TcOsMg2O6 (space group R3) | r2SCAN meta-GGA | density: 6.82 g/cm³ | energy above competing phases: 80 meV/atom | cohesive energy: 5.43 eV/atom | states at Fermi level: 0.25 per eV per atom
Mg2SbN (space group P6_3/mmc), (0001) slab | r2SCAN meta-GGA | surface energy: 1.04 J/m2
AlZrTe (space group P4/nmm) | r2SCAN+rVV10 | width of the hyperbolic range of photon energy: 0.00 eV | chroma C*: 2 | lightness L*: 69 | redness a*: -1 | yellowness b*: -2 | least plasma energy over polarisations: 2.67 eV
TcIrMg2O6 (space group R3) | r2SCAN meta-GGA | shear modulus: 87 GPa | Young's modulus: 228 GPa